{"compound": "(Ca, Si)-codoped w-GaN with Ca on 8.33% and Si on 8.33% of cation sites", "system": "(0001) film, ε_xx = ε_yy = 0%, single SQS cell (Ga40Ca4Si4N48)", "method": "r²SCAN", "remark": "the same calculation in r2SCAN+rVV10 missed its lab check", "ordinary component of the high-frequency dielectric tensor, E ⊥ c": 5.37, "out-of-plane optical dielectric constant (parallel to c)": 5.52}
{"compound": "(Mg, Sn)-codoped w-GaN with Mg on 12.5% and Sn on 12.5% of cation sites", "system": "cell and ions relaxed to zero stress, single Ga36Mg6Sn6N48 SQS cell", "method": "r²SCAN", "remark": "the same calculation in r2SCAN+rVV10 missed its lab check", "ordinary component of the high-frequency dielectric tensor, E ⊥ c": 5.63, "out-of-plane optical dielectric constant (parallel to c)": 5.86}
{"compound": "wurtzite-type AlN with iron substituted on 8.33% of the cation sites", "system": "cell and ions relaxed to zero stress, single Al44Fe4N48 SQS cell", "method": "HSE06", "remark": "the same calculation in r2SCAN+rVV10 missed its lab check", "ordinary component of the high-frequency dielectric tensor, E ⊥ c": 4.39, "out-of-plane optical dielectric constant (parallel to c)": 4.59}